DFT results

compound, space group, system, theory, remark, result
amorphous InGaZnO4 surface with OH at an areal density of 6.9 nm⁻², -, "Cl atom (bonded to Ga of the surface) of reacted Si2Cl6 (split into Cl5Si2 (on O) and Cl (on Ga)), 0.86 nm⁻² coverage", r2SCAN+rVV10, "one small patch, and a learned potential made the glass; the surface is metastable, as it has a lower form; other products may be lower", length of the Cl-Ga bond to the substrate 2.19 Å; vertical position with respect to the top non-H surface atom prior to adsorption 0.9 Å
m-hafnium(IV) oxide, -, "(Va_Hf–Va_O) defect complex, charge -1, spin 1/2, on the O site with 3 Hf at a mean 2.08 Å, about C1 symmetry, nucleus: Hf with 7 O at 2.04 to 2.26 Å, 4.6 Å from the atom with the most spin", HSE, this charge is never the stable one, Voronoi spin population of the atom 0.002 electrons; d-projected spin magnetization within the atom's PAW sphere 0.001 electrons
alpha-quartz SiO2, P3221, "B on Si's site, net spin 2 μB at charge +1 and 1 μB at charge 0, in a metastable form at charge +1", DD-r2SCAN, the same atoms are lower as another defect; such values missed their lab check, "photon energy of vertical emission on electron capture at charge +1, if radiative 6.91 eV; vertical excitation energy from the defect level to the CBM, initial charge state 0 10.52 eV; vertical emission energy for recombination of a valence band hole with the defect in charge state 0 0.06 eV; optical ionization energy (vertical) for hole detrapping from charge +1 3.67 eV"
bare Ru(0001), -, "HfCl4 adsorbed, 1.01 nm² cell, gas at 10 Pa", transition-state theory on rev-vdW-DF2//r2SCAN+rVV10, this method missed its lab check on desorption, "log₁₀ of the equilibrium fractional surface coverage of the undissociated molecule at 250 °C, reactions excluded 0.0"